Calculated properties

Within revTPSS, CsRb3C4O4 (space group Amm2) (remark: doubtful: it includes the strain energy of another functional's geometry) is found to have an energy of mixing from CsCO and RbCO in the I4/mmm structure of 6.037 meV/atom. Within HSE06, ordered Cs$_{0.5}$Rb$_{0.5}$CO (space group Cmcm, no. 63) (remark: doubtful: the cell and its end members may not have kept one structure) is found to have an energy of mixing from CsCO and RbCO in the I4/mmm structure of 6.171 meV/atom.